Computed values

compound	symmetry	case	functional	result
(010)-oriented V2IrTe6 surface	C2/m	film thickness 4.0 Å	r²SCAN	density of states within about 0.2 eV of the Fermi level 0.496 states/eV per atom; spin polarisation near the Fermi level 32.00 %; largest spin moment on one atom 1.695 μB
(100)-oriented NbW2 surface	Cmmm	film thickness 9.6 Å	MS-PBEl	density of states within about 0.2 eV of the Fermi level 0.852 states/eV per atom
TiIn	-	(001) film, about 10 Å thick ({10-10} on the underlying hexagonal axes), with Ga for the outermost In	HSE06	density of states within about 0.2 eV of the Fermi level 0.408 states/eV per atom; spin polarisation near the Fermi level 60.36 %; largest spin moment on one atom 1.330 μB
(010)-oriented Sc3SbSe2 surface	C2/c	film thickness 5.9 Å	GGA-PBEsol	density of states within about 0.2 eV of the Fermi level 0.476 states/eV per atom
LaPtPdIn	R3m	-	r²SCAN	density of states within about 0.2 eV of the Fermi level 0.504 states/eV per atom; mean Fermi velocity 5.829 10⁵ m/s
Ta7Mo	-	(100) film, about 9 Å thick ({110} on the underlying cubic axes), with W for the outermost Mo	SG4	density of states within about 0.2 eV of the Fermi level 1.143 states/eV per atom
manganese aluminum (MnAl)	P4/mmm	(101) face, film thickness 10.7 Å	r²SCAN	density of states within about 0.2 eV of the Fermi level 0.547 states/eV per atom; spin polarisation near the Fermi level -37.01 %; largest spin moment on one atom 3.339 μB
(010)-oriented AgIn5 surface	Cmmm	film thickness 6.5 Å	HSE06	density of states within about 0.2 eV of the Fermi level 0.577 states/eV per atom